DFT results

formula; symmetry; theory; net magnetic moment μ [μ_B/atom]
alpha-CdSO4; Pmn21; r²SCAN; 0.00